DFT results

Boltzmann equation in r²SCAN+U run on F3 Fe2 O1 (Amm2), temperature: 300, grain: 50 finished: mean width of the phonons, as a share of their frequency, at 300 K by the Boltzmann equation in r2SCAN+U = 3.07 %, share of the lattice thermal conductivity that is tunnelling between modes at 300 K by the Boltzmann equation in r2SCAN+U = 6.43 %
Boltzmann equation in r²SCAN+U run on CuO (P42/mmc), temperature: 300 finished: mean width of the phonons, as a share of their frequency, at 300 K by the Boltzmann equation in r2SCAN+U = 0.79 %, share of the lattice thermal conductivity that is tunnelling between modes at 300 K by the Boltzmann equation in r2SCAN+U = 0.62 %